Simulation summary

Ti₂CCl₂/single-layer WSSe (S side down) junction by r²SCAN+rVV10 → unrelaxed work of separation 0.307 J/m², spacing 3.168 Å, work function of the contact 4.622 eV, change of vacuum level on adding the sheet -0.562 eV
Cu(100)/YGe₃(010) interface by r²SCAN+rVV10 → work of separation 2.60 J/m², shortest distance across 2.39 Å, contact potential -0.30 eV
crystalline Mo3WN4 on amorphous HfO2 by r2SCAN (remark: a learned potential made the glass; this method failed its lab check) → effective work function 4.451 eV
rhombohedral LaAlO₃(011̄2)/Ir(100) interface by r²SCAN+rVV10 (remark: this method missed its lab check) → static permittivity of the film's bulk crystal along the normal 25.7, electronic permittivity of the film's bulk crystal along the normal 4.44